Calculated properties

We ran LDA on a neutral vacant germanium site (site 2 of 6) in SnGe6Si (P3m1, No. 156) (32-atom supercell, referenced to the pure elements) (remark: doubtful: it includes the strain energy of another functional's geometry) and found that its defect formation energy is 2.28 eV.
We ran PET-MAD-S 1.6 (machine-learned potential) on neutral antisite molybdenum on the sulfur sublattice (site 2 of 4) in titanium molybdenum sulfide TiMo3S8 (P-6m2, No. 187) (36-atom supercell, referenced to the pure elements) (remark: doubtful: it includes the strain energy of another functional's geometry) and found that its defect formation energy is 3.83 eV.
We ran r2SCAN on a neutral vacant ruthenium site in Nb-Ru-Al compound NbRu2Al (P4/mmm, No. 123) (32-atom supercell, referenced to the pure elements) (remark: doubtful: it includes the strain energy of another functional's geometry) and found that its defect formation energy is 2.17 eV.
When a neutral vacant silicon site in niobium silicide NbSi2 (P3212, No. 153) (27-atom host supercell, Nb-rich regime) is calculated with PBEsol, the defect formation energy is 1.95 eV.
When neutral interstitial silicon in Pt4GeSi3 (Pmc21, No. 26) (32-atom supercell, referenced to the pure elements) is calculated with PBEsol, the defect formation energy is 3.62 eV.
We ran PBE on a neutral Ga interstitial in Sr2In2GaPb (P3m1) (24-atom cell, from the pure elements) and found that its defect formation energy is 0.12 eV.
When a neutral vacant sulfur site (site 5 of 8) in niobium tungsten molybdenum sulfide NbW2MoS8 (P3m1, No. 156) (36-atom supercell, referenced to the pure elements) is calculated with r2SCAN+D3(BJ), the defect formation energy is 3.43 eV.
When a neutral vacant hafnium site (next to 2 S and 4 Se) in HfSSe (P2/m, No. 10) (24-atom supercell, referenced to the pure elements) is calculated with PBE+D3(BJ), the defect formation energy is 7.75 eV.
When neutral antisite tungsten on the germanium sublattice in WGeSi (I4mm, No. 107) (27-atom supercell, referenced to the pure elements) is calculated with PBEsol, the defect formation energy is 2.87 eV.
When a neutral vacant aluminum site (site 2 of 4) in GaAl4As4Sb (Cm, No. 8) (30-atom supercell, referenced to the pure elements) is calculated with SevenNet-0 (machine-learned potential), the defect formation energy is 2.14 eV.
We ran r2SCAN+rVV10 on a neutral Pb vacancy in SnPbGe2Se4 (Pm) (32-atom cell, from the pure elements) (remark: doubtful: it includes the strain energy of another functional's geometry) and found that its defect formation energy is 3.16 eV.
We ran LDA on neutral antisite vanadium on the nickel sublattice in MoPt2-type VNi2 (27-atom host supercell, Ni-rich regime) (remark: doubtful: it includes the strain energy of another functional's geometry) and found that its defect formation energy is 1.64 eV.
We ran PBE on a neutral vacant tantalum site in half-Heusler TaCoSb (24-atom supercell, referenced to the pure elements) and found that its defect formation energy is -2.86 eV.
We ran SevenNet-0 (machine-learned potential) on a neutral La vacancy in orthorhombic LaScO3 (Pnma) (40-atom cell, from the pure elements) and found that its defect formation energy is 12.04 eV.
We ran MACE-MPA-0 (machine-learned potential) on a neutral vacant hafnium site in hafnium titanium telluride HfTiTe4 (P-3m1, No. 164) (24-atom supercell, referenced to the pure elements) (remark: doubtful: it includes the strain energy of another functional's geometry) and found that its defect formation energy is 3.56 eV.
When a neutral vacant gallium site (3-fold site) in Ru-Ga compound RuGa3 (P42/mnm, No. 136) (32-atom host supercell, Ru-rich regime) is calculated with LDA, the defect formation energy is 2.50 eV.
We ran MACE-MPA-0 (machine-learned potential) on a neutral vacant oxygen site (site 3 of 3) in Sn3GeO8 (Immm, No. 71) (24-atom supercell, referenced to the pure elements) and found that its defect formation energy is 4.04 eV.
We ran PET-MAD-S 1.6 (machine-learned potential) on a neutral vacant magnesium site (next to 2 Ca and 10 Mg) in Ca-Mg-Nb compound CaMg14Nb (P-6m2, No. 187) (48-atom supercell, referenced to the pure elements) and found that its defect formation energy is 0.74 eV.
When a neutral H interstitial in YSc2Al2N5 (C2/m) (30-atom cell, from the pure elements) is calculated with r2SCAN (remark: doubtful: it includes the strain energy of another functional's geometry), the defect formation energy is 2.37 eV.
When a neutral vacant sulfur site (site 1 of 3) in Bi2Sb2S3Te3 (Cm, No. 8) (30-atom supercell, referenced to the pure elements) is calculated with LDA (remark: doubtful: it includes the strain energy of another functional's geometry), the defect formation energy is 2.09 eV.
When a neutral vacant oxygen site (site 1 of 2) in barium zirconium oxide BaZrO3 (I4/mcm, No. 140) (30-atom supercell, referenced to the pure elements) is calculated with SevenNet-0 (machine-learned potential), the defect formation energy is 6.19 eV.
When neutral antisite vanadium on the tantalum sublattice in tantalum niobium vanadium nitride TaNbVN3 (P3, No. 143) (36-atom supercell, referenced to the pure elements) is calculated with PBE (remark: doubtful: it includes the strain energy of another functional's geometry), the defect formation energy is 0.46 eV.
We ran PBEsol on a neutral vacant scandium site (site 1 of 2) in Sc2Zn2InGaO8 (Cm, No. 8) (28-atom supercell, referenced to the pure elements) and found that its defect formation energy is 12.04 eV.
When a neutral Br-on-P antisite in RbTiPBr2 (P-6m2) (35-atom cell, from the pure elements) is calculated with SevenNet-l3i5 (machine-learned potential), the defect formation energy is -1.03 eV.